Calculated properties

Crystal; Symmetry; Case; Theory; Remark; Specific surface energy [J/m^2]
Ag1 Ca2 Cu2(010) surface; C2/c; 5.6 Å film; HSEsol; doubtful: it includes the strain energy of another functional's geometry; 0.83
Pd6ZnIn5; C2/m; (010) surface, 20.5 Å film; HISS; doubtful: it includes the strain energy of another functional's geometry; 0.98
Al2 Co3 Mn1(101) surface; P4/mmm; 5.4 Å film; PET-OMat-S (machine-learned potential); -; 2.60
ZrCuSi; Pnma; (001) surface, 7.2 Å film; MACE-MPA-0 (machine-learned potential); -; 1.90
Ru2CoCuAl2; P4/mmm; (101) surface, 8.3 Å film; r2SCAN meta-GGA; -; 2.56
F5 K1 Zr1(001) surface; Immm; 13.7 Å film; HSE06 hybrid DFT; -; 0.16
Co1 Nb5(010) surface; Cmmm; 13.3 Å film; GGA-PBEsol; -; 2.58
Mn4Co3Ni; I4/mmm; (100) surface, 6.0 Å film; PET-OMat-S (machine-learned potential); -; 2.27
As3 Ga5 P1 Sb1(010) surface; Imm2; 8.1 Å film; SevenNet-0 (machine-learned potential); -; 0.50
Ga2 Mo1 Nb2(101) surface; P4/mbm; 6.2 Å film; GGA-PBEsol; -; 2.45
Cu1 V5(010) surface; Cmmm; 6.0 Å film; BEEF-vdW; doubtful: it includes the strain energy of another functional's geometry; 2.99
Pt3 Rh1(110) surface; P4/mmm; 5.8 Å film; DFT-LDA; doubtful: it includes the strain energy of another functional's geometry; 2.73